Calculated properties

SnSi4Se2S4 (I-4m2); r2SCAN meta-GGA; formation energy from the elements: -0.48 eV/atom
Ac2Au2ZnSn (Pmma); r2SCAN meta-GGA; formation energy from the elements: -0.80 eV/atom
BaBe3O4 (P6322); r2SCAN meta-GGA; formation energy from the elements: -2.94 eV/atom
FeCrO2(OH)2 (Fdd2); r2SCAN meta-GGA; formation energy from the elements: -1.67 eV/atom
LaCeBi (I4/mmm); r2SCAN meta-GGA; formation energy from the elements: -0.89 eV/atom
TiTa4SiC4 (P3m1), no spin; DFT (PBE); formation energy from the elements: -0.63 eV/atom
FeCrF6 (Imma); r2SCAN+U; formation energy from the elements: -2.82 eV/atom
Cs3NiO2(O2)2 (P-1); r2SCAN+U; formation energy from the elements: -1.08 eV/atom
CoICl (Cc); r2SCAN meta-GGA; formation energy from the elements: -0.64 eV/atom
Co5H (C2221); r2SCAN meta-GGA; formation energy from the elements: 0.05 eV/atom
Sc5Mg3Pd2Cd2 (F-43m); r2SCAN meta-GGA; formation energy from the elements: -0.43 eV/atom
CsKMnFe4O9 (Cmcm); r2SCANh; formation energy from the elements: -1.86 eV/atom
lanthanum lutetium oxide (R-3c); HSE06 hybrid DFT; formation energy from the elements: -3.54 eV/atom
Rb2CoPtF6 (P4/mmm); r2SCAN+U; formation energy from the elements: -2.24 eV/atom
Gd2FeAl3 (R-3m); r2SCAN meta-GGA; formation energy from the elements: -0.41 eV/atom
KNaBe2F6 (C2/m); r2SCAN meta-GGA; formation energy from the elements: -3.34 eV/atom